r2SCAN run on cubic La1 Pd1 Sb1 [F-43m] (remark: without LO-TO splitting) finished: highest zone-center phonon = 143 cm⁻¹
PBEsol run on tetragonal Mo1 Si1 Ta2 [P4₂/mmc] (remark: without LO-TO splitting) finished: highest zone-center phonon = 305 cm⁻¹
PBEsol run on Zr2AuAl3 [R-3m] (remark: without LO-TO splitting) finished: highest zone-center phonon = 470 cm⁻¹
LDA run on chalcopyrite cadmium tin arsenide (remark: without LO-TO splitting) finished: highest zone-center phonon = 232 cm⁻¹
r2SCAN run on triclinic Br3 Cl3 Ge1 K1 Sc1 [P1] (remark: without LO-TO splitting) finished: highest zone-center phonon = 298 cm⁻¹
r2SCAN run on NbRu2Al [Fm-3m], +1.5% uniaxial strain along [111] (remark: without LO-TO splitting) finished: highest zone-center phonon = 309 cm⁻¹
MACE-MPA-0 (machine-learned potential) run on tetragonal Au2 Mg1 Mn1 N2 Ni4 [I4/mmm] (remark: not the ground state; without LO-TO splitting) finished: highest zone-center phonon = 530 cm⁻¹
PBEsol run on Pd5Pt [P4/mmm] (remark: without LO-TO splitting) finished: highest zone-center phonon = 224 cm⁻¹
PET-OMat-S (machine-learned potential) run on B19 TiPd [Pmma] (remark: without LO-TO splitting) finished: highest zone-center phonon = 231 cm⁻¹
HSE06 run on orthorhombic C1 Ge3 Si2 [Imm2] (remark: without LO-TO splitting) finished: highest zone-center phonon = 671 cm⁻¹
PBEsol run on orthorhombic cesium lead tribromide, +1.6% uniaxial strain along [010], other dimensions held (remark: without LO-TO splitting) finished: highest zone-center phonon = 144 cm⁻¹
HSE06 run on rhombohedral C1 Ta1 Zr1 [R3m] (remark: without LO-TO splitting) finished: highest zone-center phonon = 655 cm⁻¹
PBEsol run on orthorhombic As1 Ga2 In1 N2 [Imm2], +1.5% biaxial strain in the (001) plane (remark: without LO-TO splitting) finished: highest zone-center phonon = 512 cm⁻¹
GFN1-xTB (tight binding) run on monoclinic Ga3 In1 P4 [Pm], at 3 GPa (remark: without LO-TO splitting) finished: highest zone-center phonon = 375 cm⁻¹
PBEsol run on InAl4P2N3 [R3m] (remark: without LO-TO splitting) finished: highest zone-center phonon = 734 cm⁻¹
rVV10 run on monoclinic H1 I2 K1 Sn1 [P2₁/m] (remark: without LO-TO splitting) finished: highest zone-center phonon = 1383 cm⁻¹